First-principles data

| compound | symmetry | system | theory | remark | electrical resistivity in the T → 0 limit [μΩ-cm] | residual electrical resistivity normalized by defect concentration [μΩ cm per % of sites] |
|---|---|---|---|---|---|---|
| RuAl | #221 | N atoms randomly occupying interstitial sites, c = 6.1/100 per lattice site, no phonons, direction-averaged | PBEsol + Kubo-Greenwood | not checked against measurements | 28.6 | 4.7 |